Simulation summary

O1 S3 Sn2 in No. 12 by r2SCAN+rVV10 -> theoretical band gap 0.85 eV
O5 Ta2 Zn1 in No. 2 by r2SCAN -> theoretical band gap 0.77 eV
Cu1 K1 S4 W1 in No. 82 by HSE06 -> theoretical band gap 2.29 eV
Ag10 O14 W3 in No. 3 by HSE06 -> theoretical band gap 1.62 eV
As2 Ca2 Fe2 La1 Lu1 N6 Nb2 S1 Sr1 in No. 107 by r2SCAN -> theoretical band gap 0.00 eV
N5 P3 in No. 14 by HSE06 -> theoretical band gap 4.04 eV [expt.: N5 P3 (amorphous): optical gap 5.1 eV (film, approximate value)]
InGa2Ge3 in Imm2 by r2SCAN -> theoretical band gap 0.00 eV
Fe1 H1 Ni1 O6 Te1 in No. 4 by r2SCAN+U -> theoretical band gap 1.92 eV